DFT-r2SCAN predicts that the (10-10) surface of hexagonal La₆In₂Sb (P-62m) (7.5 Å film) has a workfunction of 3.07 eV.
DFT-HSE06 predicts that the (10-10) surface of rhombohedral barium bismuth oxide (R-3) (5.3 Å film) (remark: doubtful: this k-mesh is coarse for a metal) has a workfunction of 5.08 eV.
HISS predicts that the (10-11) surface of Be2Zr (P6/mmm) (9.2 Å film) (remark: doubtful: the cells may differ in a second way, such as a distortion that only some of them made, so their differences needn't come from the stated change) has a workfunction of 3.59 eV.
vdW-DF3-opt1 gives a (10-11) film of ZrB2 (about 13 Å thick) a workfunction of 4.33 eV.
DFT-HSE06 predicts that the (010) surface of orthorhombic Ni₃AsS (Pmc2₁) (12.9 Å film) has a workfunction of 4.94 eV.
DFT-HSE06 gives a (010) film of La3Au2As4 (about 8 Å thick (on the ordered crystal's own axes), with P for the outermost As) (remark: doubtful: this k-mesh is coarse for a metal) a workfunction of 3.79 eV.
DFT-PBEsol predicts that the (100) surface of Ba2VS4 (I4/mmm) (11.5 Å film) has a workfunction of 4.16 eV.
DFT-HSE06 predicts that the (10-10) surface of trigonal IrPt₂ (P-3m1) (12.0 Å film) has a workfunction of 5.52 eV.
DFT-PBEsol gives a (11-20) film of LaCrAs2 (about 8 Å thick (on the ordered crystal's own axes), with Y for the outermost La) a workfunction of 3.85 eV.
DFT-PBEsol gives the (110) surface of MgScIrNi (F-43m) (6.6 Å film) a workfunction of 4.15 eV.
DFT (LDA) predicts that a slab cut parallel to the (100) plane of CrCo₅ (about 7 Å thick ({110} on the underlying cubic axes), with Rh for the outermost Co) (remark: doubtful) has a workfunction of 4.70 eV.
DFT (LDA) gives the (001) surface of layered perovskite SRO214 (I4/mmm) (19.0 Å film) a workfunction of 2.75 eV.
DFT-r2SCAN gives the (11-20) surface of trigonal Ta₂CN (P3m1) (9.7 Å film) a workfunction of 3.86 eV.
DFT-r2SCAN predicts that the (11-20) surface of rhombohedral ordered AlP₀.₅As₀.₅ (R-3m) (5.4 Å film) has a workfunction of 4.64 eV.
HSE12 gives the (100) surface of tetragonal BaFeRhAs₂ (I-4m2) (7.9 Å film) a workfunction of 3.59 eV.
DFT-HSE06 gives the (100) surface of tetragonal Ti₂NbGe₂ (P4/mbm) (10.2 Å film) a workfunction of 4.10 eV.
DFT-HSE06 gives the (110) surface of tetragonal YSc₂Pd₃ (P4/mmm) (7.1 Å film) a workfunction of 3.42 eV.
DFT-HSE06 predicts that the (010) surface of orthorhombic IrRh₂In₃ (Cmmm) (19.7 Å film) has a workfunction of 4.67 eV.
DFT-HSE06 predicts that the (110) surface of Nb2Ti3C5 (C2/m) (8.7 Å film) has a workfunction of 3.45 eV.
r2SCAN+SOC predicts that the (001) surface of CaAgGe2 (Pnma) (11.1 Å film) has a workfunction of 3.93 eV.
r2SCAN+D3(BJ)-ATM+SOC predicts that the (110) surface of TaPtCuZn (F-43m) (4.3 Å film) has a workfunction of 4.68 eV.
vdW-DF2 predicts that the (001) surface of ScMnGe (P4/nmm) (13.4 Å film) has a workfunction of 2.67 eV.
mBEEF gives the (110) surface of orthorhombic MnFe₃Co (Imm2) (7.9 Å film) (remark: doubtful) a workfunction of 4.76 eV.
DFT-HSE06 predicts that the (010) surface of monoclinic La₃Au₄Sn₂ (C2/m) (4.7 Å film) has a workfunction of 4.00 eV.
TASK predicts that the (110) surface of monoclinic MoAs₂ (molybdenum diarsenide) (C2/m) (9.1 Å film) has a workfunction of 4.53 eV.
DFT-HSE06 gives the (100) surface of tetragonal BaSrBiF₂ (I4mm) (4.1 Å film) (remark: doubtful) a workfunction of 3.50 eV.
r2SCAN+SOC predicts that the (110) surface of tetragonal NbW₂Ge₂Si₄ (I4mm) (4.6 Å film) has a workfunction of 4.48 eV.
DFT (LDA) predicts that the (100) surface of monoclinic TaMo (C2/m) (7.9 Å film) has a workfunction of 3.72 eV.
LAK gives the (001) surface of OsGa2 (Fddd) (6.5 Å film) a workfunction of 4.45 eV.
rMS-RPBEl gives the (110) surface of TiCrMnAl (F-43m) (4.2 Å film) (remark: doubtful) a workfunction of 4.02 eV.
DFT (LDA) predicts that an ultrathin sheet of rhombohedral ZrSHBr (R3m) (4 layers) (remark: doubtful) has a workfunction of 6.82 eV.
DFT-r2SCAN predicts that the (110) surface of tetragonal Hf₃Cu (P4/mmm) (4.4 Å film) has a workfunction of 4.01 eV.